| Formula | System | Functional | Remark | Transition-state energy (relative to the separated reactants) [eV] |
|---|---|---|---|---|
| Cu (111), bare | reaction [C4H10O3P]* + MoO2Cl2 → Cl* + [C4H10O3P]MoO2Cl* at a full inhibitor layer of butylphosphonic acid (bound by BuPO3H2 → PC4H10O3* + ½ H2; 5.4 per nm²), less one molecule per cell,, 1.48 nm² surface unit cell | r²SCAN+rVV10 | not checked against measurements; the reference layer relaxed to a lower form; the top may be a constrained point on the way into the layer | -0.14 |